With DFT (r2SCAN), we obtain for SrAgAlGe2 (I-4m2, no. 119) an Al-site Vzz of -1.07 ×10²¹ V/m², an asymmetry parameter of the electric field gradient at Al of 0.00, an Al quadrupolar coupling constant CQ (absolute value) of 3.80 MHz, a max. NQR freq. (Al) of 1.14 MHz, a Ge-site Vzz of 8.69 ×10²¹ V/m² and an asymmetry parameter of the electric field gradient at Ge of 0.58.